DFT results

| Crystal | Symmetry | Method | Result |
|---|---|---|---|
| Sc6K2Se6S3 | P2/m | r2SCAN | volume 23.0 Å³/atom |
| CuI | Cmcm | HSE06+D3 | net magnetic moment 0.00 μB/atom |